{"compound": "ordered Ga0.5Al0.5P", "space_group": "R3m", "system": "+3.6% biaxial strain in the (0001) plane", "method": "r²SCAN+D4", "energy relative to the unstrained cell [meV/atom]": 31.76, "mean in-plane stress, positive in tension [GPa]": 6.608}
{"compound": "Ba2O6RuSn", "space_group": "P4/mmm", "system": "-2% uniaxial strain along [100]", "method": "GGA-PBE", "net moment [μB per atom]": 0.22}
{"compound": "Ca2O6SnTi", "space_group": "P4mm", "method": "PBEsol+U", "remark": "doubtful", "mean electron mass [electron masses]": 0.48}
{"compound": "diphosphorus triselenide", "system": "2D sheet, +1% uniaxial strain in its plane, at right angles to a shortest lattice vector", "method": "HSEsol", "calculated smallest direct gap [eV]": 2.853}